DFT results

Q: What does DFT-r2SCAN give for NaLiIrF6 [P-31c]?
A: The shortest Ir–F distance is 1.95 Å, the shortest Li–F distance is 2.03 Å and the shortest Na–F distance is 2.29 Å.

Task: estimate the DFT-r2SCAN result for cubic LaRuF$_{6}$ [No. 225].
Answer: shortest Ru–F distance 1.99 Å and shortest La–F distance 2.33 Å

Task: estimate the DFT-r2SCAN result for tetragonal AcAgOS [No. 129].
Answer: shortest Ac–O distance 2.46 Å and shortest Ag–S distance 2.68 Å

Task: estimate the DFT-r2SCAN result for orthorhombic Sr$_{2}$LaNbN$_{4}$ [No. 31].
Answer: shortest Nb–N distance 1.92 Å, shortest La–N distance 2.30 Å and shortest Sr–N distance 2.42 Å